{"compound": "Sn₂GeSi₅", "space_group": "Pm, no. 6", "system": "+4.5% isotropic strain within the (100) plane", "method": "SevenNet-l3i5 (machine-learned potential)", "cell volume per atom [Å³/atom]": 25.5}